Computed values

Crystal & Case & Theory & Remark & Result \\
\hline
amorphous HfO2 with 6.7 OH per nm² & reaction AlMe2(OiPr) → AlMe(OiPr)* + Me* (AlMe2(OiPr) = isopropoxodimethylaluminium), 1.19 nm² cell, gas at 10 Pa & transition-state theory on HSE06-D3(BJ)//r2SCAN+rVV10 & r2SCAN+rVV10 missed its lab check on sticking probabilities; includes a rearrangement of the surface; one patch of a glass that a learned potential made; with estimated vibrations & log10 of the forward rate constant from the adsorbed state (s⁻¹) at 250 °C 5.2 \\
bare (0001) face of ruthenium & reaction Ta(NMe2)5 → Ta(NMe2)4* + NMe2* (Ta(NMe2)5 = pentakis(dimethylamido)tantalum) at a full inhibitor layer of acetic acid (bound by AcOH → C2H3O2* + ½ H2; 7.6 per nm²), less one molecule per cell,, cell footprint 1.57 nm², gas pressure set to 10 Pa & transition-state theory on rev-vdW-DF2//r2SCAN+rVV10 & not checked against measurements; a surface atom is drawn up, over an unknown barrier; from a constrained structure, not a true saddle; with estimated vibrations & log10 of the forward rate constant from the adsorbed state (s⁻¹) at 250 °C -57.9 \\
amorphous Al$_{2}$O$_{3}$ with 7.2×10¹⁴ OH/cm² & reaction MoCl5 → MoCl4* + Cl* at a full inhibitor layer of acetic acid (bound by AcOH + OH* → C2H3O2* + H2O; 5.4 per nm²), cell footprint 1.11 nm², gas pressure set to 10 Pa & transition-state theory on optB88-vdW//r2SCAN+rVV10 & not checked against measurements; from a constrained structure, not a true saddle; one patch of a glass that a learned potential made; the reference layer relaxed to a lower form; the slab has a lower form; with estimated vibrations & log10 of the forward rate constant from the adsorbed state (s⁻¹) at 400 °C -16.3 \\
amorphous Si$_{3}$N$_{4}$ film surface with NH$_{2}$ and NH site densities of 4.3 and 4.3 nm⁻², respectively & reaction Mo(CO)6 → Mo(CO)5* + CO at a full inhibitor layer of 1,2,4-triazole (bound by triazole + NH2* → C2H2N3* + NH3; 3.4 per nm²), less one molecule per cell,, cell footprint 1.16 nm², gas pressure set to 10 Pa & transition-state theory on HSE06-D3(BJ)//r2SCAN+rVV10 & not checked against measurements; its edge-sharing tetrahedra may be unusually reactive; one patch of a glass that a learned potential made; the slab has a lower form; with estimated vibrations & log10 of the forward rate constant from the adsorbed state (s⁻¹) at 250 °C -3.2 \\
amorphous SiO$_{2}$ with 4.1×10¹⁴ OH/cm² & reaction [C2H3O2]* + Ru(dmpd)2 → dmpd* + [C2H3O2]Ru(dmpd) (Ru(dmpd)2 = bis(2,4-dimethylpentadienyl)ruthenium) at a full inhibitor layer of acetic acid (bound by AcOH + OH* → C2H3O2* + H2O; 3.4 per nm²), cell footprint 1.45 nm², gas pressure set to 10 Pa & transition-state theory on ωB97M-V//r2SCAN+rVV10 & not checked against measurements; a higher saddle may lie on the way; from a constrained structure, not a true saddle; one patch of a glass that a learned potential made; the slab has a lower form; with estimated vibrations & log10 of the forward rate constant from the adsorbed state (s⁻¹) at 250 °C -20.5 \\
bare Mo(110) & reaction Hf(NEtMe)4 → Hf(NEtMe)3* + NEtMe* (Hf(NEtMe)4 = tetrakis(ethylmethylamido)hafnium), 1.12 nm² cell, gas at 10 Pa & transition-state theory on rev-vdW-DF2//r2SCAN+rVV10 & this method missed its lab check on sticking probabilities; an unconfirmed saddle; crowded by its periodic images; with estimated vibrations & log10 of the forward rate constant from the adsorbed state (s⁻¹) at 250 °C 8.5 \\
TiN(100) (clean surface) & reaction [C4H7O]* + HfCl4 → Cl* + [C4H7O]HfCl3* at a full inhibitor layer of butanal (bound by butanal → C4H7O* + ½ H2; 5.6 per nm²), less one molecule per cell,, cell footprint 1.78 nm², gas pressure set to 10 Pa & transition-state theory on rev-vdW-DF2//r2SCAN+rVV10 & not checked against measurements; from a constrained structure, not a true saddle; the rate leaves out the wait in a deeper state, so may be far too fast; the top may be a constrained point on the way into the layer; with estimated vibrations & log10 of the forward rate constant from the adsorbed state (s⁻¹) at 250 °C 9.8 \\
bare (110) face of tungsten & reaction [C2H3O2]* + Hf(NMe2)4 → NMe2* + [C2H3O2]Hf(NMe2)3* (Hf(NMe2)4 = tetrakis(dimethylamido)hafnium) at a full inhibitor layer of acetic acid (bound by AcOH → C2H3O2* + ½ H2; 7.4 per nm²), less one molecule per cell,, cell footprint 1.48 nm², gas pressure set to 10 Pa & transition-state theory on optB88-vdW//r2SCAN+rVV10 & not checked against measurements; from a constrained structure, not a true saddle; with estimated vibrations & log10 of the forward rate constant from the adsorbed state (s⁻¹) at 250 °C -42.2 \\